one-shot HSE06 on r2SCAN+rVV10 orbitals and geometries gives a free-standing (-111) film of 6 cation layers cut from monoclinic (P21/c) HfO2 (with 2 H2O taken up on each face, doped with 1 Si for Hf per 44 Å² cell, dopants in the second cation layer) (remark: not checked against measurements) a Si substitution energy referenced to α-cristobalite (taken up) and monoclinic HfO₂ (given off) of 1.990 eV per Si.